Compound & Symmetry & Case & Theory & Remark & Result & measured \\
\hline
Cd$_{2}$GaTaN$_{4}$ & I$\bar{4}$2m, no. 121 & - & r2SCAN & - & shear modulus 53 GPa; Young's modulus 143 GPa & - \\
Bi$_{6}$ThTcO$_{8}$(NO$_{3}$)$_{8}$ & Cm, no. 8 & - & HSE06 & - & computed least direct gap 2.53 eV & - \\
Sr$_{9}$Bi$_{2}$Te$_{6}$ & C2/m, no. 12 & - & r2SCAN+rVV10 & - & net magnetic moment 0.00 μB per atom & - \\
Al$_{2}$Ge$_{5}$O$_{13}$ & P2/m, no. 10 & - & r2SCAN+rVV10 & - & bulk modulus 235 GPa & - \\
trigonal trimagnesium diarsenide & - & - & HSE06 & - & computed least direct gap 1.77 eV & Mg3As2 (cubic, Ia-3): band gap = 2.6 eV \\
barium ozonide (BaO$_{6}$) & Ccce, no. 68 & - & r2SCAN+rVV10 & - & density 3.87 g/cm³; energy above competing phases 186 meV/atom; cohesive energy 3.54 eV/atom & - \\
TaNi4IrBi2 & P4/mmm & - & r2SCAN & - & net magnetic moment 0.00 μB per atom & - \\
Sc$_{3}$WRu$_{4}$ & P4/mmm, no. 123 & - & r2SCAN & - & volume 15.9 Å³ per atom & - \\
Pd3Al5 & R-3m & - & r2SCAN & - & shear modulus 48 GPa; Young's modulus 129 GPa & - \\
CuBF4 & I-4 & - & HSE06 & - & computed least direct gap 3.67 eV & - \\
ordered Ta$_{1.5}$Nb$_{0.5}$Ni & Fd$\bar{3}$m, no. 227 & - & r2SCAN, from the Fermi surface & - & mean plasma frequency 2.25 eV & - \\
CsTaO3 & Fd-3m & - & r2SCAN+rVV10 & with most of the surface rearranged & share of the equilibrium shape on its main form of face 100 %; flatness of the equilibrium shape 1; elongation of the equilibrium shape 1; sphericity of the equilibrium shape 0.97; formation energy of a 5 nm particle -2.761 eV per atom & - \\
Nb$_{4}$VGe$_{3}$ & I4/mcm, no. 140 & - & r2SCAN & - & density 8.22 g/cm³; cohesive energy 5.78 eV/atom; states at Fermi level 0.468 per eV per atom & - \\
YAgTe$_{2}$ & P$\bar{4}$2$_{1}$m, no. 113 & - & r2SCANh & - & computed band gap 1.60 eV & - \\
HfGe & Pnma, no. 62 & dilute Au impurity & r2SCAN & - & heat of solution of Au 0.27 eV; heat of solution of Au at saturation 0.50 eV; change of volume by one atom of Au 5.3 Å³; binding energy of Au with a vacancy 0.19 eV & - \\
Na2CaHfTe4 & P2/m & - & r2SCAN & - & bulk modulus 31 GPa & - \\